Simulation summary

compound	space group	case	measured	functional	remark	result
Cu2MnNi (100) surface	#119	5.4 Å slab	-	HSE	doubtful	DOS near EF (about ±0.2 eV) 0.252 states/eV per atom; spin polarisation in the vicinity of the Fermi level -12.67 %
AgIrO6PdPt	#146	-	-	HSE	-	cell volume per atom 11.4 A^3/atom
Al3PtRhRu (010) surface	#38	4.2 Å slab	-	HSEsol	-	WF 4.94 eV
Mo2Nb3Si4V	#38	-	-	HSE	-	formation energy -0.60 eV atom⁻¹
Sc2Se3	#70	Te-on-Se substitution (site 1 of 2), on 1 of 24 sublattice sites	undoped Sc2Se3 (Fddd): band gap 2.13 eV	r²SCAN	-	theoretical maximum bandgap in the neighbourhood of the Fermi energy 0.901 eV; theoretical highest occupied to lowest unoccupied eigenvalue gap 0.901 eV
Ga3Hf3Sb3Ti7	#189	As-on-Sb substitution, on 1 of 6 sublattice sites	-	r²SCAN	-	a-axis lattice constant 7.921 angstrom; lattice constant c 5.334 angstrom; mean dopant-site bond length (CN = 11) 2.816 angstrom; ΔV_atom/V_atom -1.397 %
SnSi3C2Ge2	Fmm2	(110) surface, 12.3 Å film	-	HSE	-	theoretical VBM–CBM gap 0.64 eV
MoN4Ta2W	#156	-	-	optB86b-vdW	-	DOS near EF (about ±0.4 eV) 0.301 states/eV per atom